At the ωB97X-D3(BJ) level, gaseous Fe(CO)3(py)⁻ (doublet, anion of: tricarbonyl(pyridine)iron) shows a Hirshfeld partial charge on iron of -0.01 e, a Hirshfeld charge q(CO) of each carbonyl ligand of -0.18 e, a summed Hirshfeld atomic charges of the pyridine ligand of -0.46 e, a Hirshfeld atomic spin population of iron of 1.84, a sum of the C and O Hirshfeld spin populations in each carbonyl ligand of -0.03 and a py Hirshfeld spin population of -0.73.